At the vdW-DF-cx level, the (0 0 1) surface plane of GeSi<sub>2</sub> [C2/m] (d<sub>slab</sub> = 11.5 Å, hydrogen termination) shows a computed minimum direct energy gap of 1.119 eV.
According to DFT-PBE, ZrSiO4 [C2] has a computed largest spacing between adjacent energy levels near the Fermi level of 3.946 eV and a computed E<sub>LUMO</sub> − E<sub>HOMO</sub> of 3.946 eV. In the lab, ZrSiO4 (body-centred tetragonal, I41/amd) shows a band gap of 6.5 eV (approximate experimental value).
At the DFT (LDA) level, the (1 1 0) surface plane of zinc blende tin monocarbide [F-43m] (d<sub>slab</sub> = 3.6 Å, hydrogen termination) shows an electron affinity (EA) of 2.27 eV.
At the DFT-PBEsol level, Ba<sub>2</sub>TeS<sub>5</sub> [Cmm2] shows an average electron effective mass of 0.43 m₀.
At the DFT-r2SCAN level, the (1 0 0) surface plane of anatase hafnium(IV) oxide (thickness t = 6.0 Å) shows a specific surface energy of 1.26 J m-2.
At the DFT-r2SCAN level, a neutral sodium vacancy defect in KNaSbNbO<sub>6</sub> [F-43m] (40 atoms per supercell) shows a computed largest spacing between adjacent energy levels near the Fermi level of 3.149 eV and a computed E<sub>LUMO</sub> − E<sub>HOMO</sub> of 0.000 eV.
At the MACE-MPA-0 (machine-learned potential) level, In<sub>2</sub>CS [P3m1] shows an E<sub>f</sub> of 0.29 eV atom⁻¹.
At the HSE06@PBE level, a sheet of HfZrSe<sub>4</sub> [C2/m] (1-layer slab) shows a computed band gap E<sub>g</sub> of 1.19 eV.
At the PET-MAD-S 1.6 (machine-learned potential) level, the (1 1 0) surface plane of Cs<sub>2</sub>PtH<sub>3</sub>F<sub>3</sub> [Fmm2] (thickness t = 6.2 Å) shows a specific surface energy of 0.20 J m-2.
At the DFT-PBEsol level, the (1 0 0) surface plane of alpha-cristobalite germanium(IV) oxide (thickness t = 7.4 Å) shows a mean NN distance of 1.749 Å, a separation of the film's two opposite outermost atomic planes of 4.894 Å and a min. internuclear distance of 1.739 Å.
At the SevenNet-0 (machine-learned potential) level, the (100) surface of CoNiGeSi [P21] (9.2 Å film) shows a specific surface energy of 0.93 J m-2.
At the DFT-PBEsol level, AuAlTe<sub>2</sub> [R3m] shows an a of 4.464 Å and a unit-cell parameter c of 20.98 Å.
At the DFT (LDA) level, the (11-20) surface of ScGa3C3 [P-6m2] (5.1 Å film) shows a workfunction of 4.13 eV.
At the DFT-PBE level, a neutral selenium antisite on the tellurium site in WMoSe<sub>3</sub>Te [P3m1] (24-atom supercell, referenced to the pure elements) (remark: doubtful: it includes the strain energy of another functional's geometry) shows a formation enthalpy of -1.09 eV.
According to DFT-r2SCAN, Sr<sub>6</sub>Si<sub>4</sub>Sb<sub>7</sub>Se [P1] (far configuration) has a defect pairing energy (negative when pairing is favourable) of -0.022 eV.
At the DFT-r2SCAN level, TaW<sub>2</sub>N<sub>3</sub> [P-6m2] shows a DOS near E<sub>F</sub> (about ±0.4 eV) of 0.380 states/eV per atom.